Calculated properties

1. antipolar o-HfO2 (001) film (Pbca, freestanding, 6 cation layers thick), Miller indices on a 10.0 × 5.2 × 5.0 Å lattice, bare, 1 Si dopant(s) on Hf sites per 52 Å², dopants in the first cation plane: r²SCAN+rVV10 (remark: not checked against measurements) solution energy (taking up α-cristobalite and giving off monoclinic HfO2) -0.431 eV per Si, change on doping in the vacuum-level step (face near the dopants minus far face) -1.34 eV